Crystal	Case	Functional	Remark	Result
initially clean Cu(100) after adsorption of 3.9 N atoms per nm²	reaction N(g) → N(surface), 1.01 nm² surface cell	r2SCAN+rVV10	this method missed its lab check	mean reaction energy (from zero up to this coverage) -4.74 eV
restructured amorphous Al₂O₃ surface bearing OH groups following uptake of 1.8 HF per nm²	reaction HF(g) → HF(surface, split or whole), 1.11 nm² surface cell	rev-vdW-DF2//r2SCAN+rVV10	not checked against measurements; a rebuilt layer, which a real surface needn't reach; one patch of a glass that a learned potential made	mean reaction energy (from zero up to this coverage) -1.44 eV; mean reaction energy (from 0.9 per nm² up to this coverage) -1.14 eV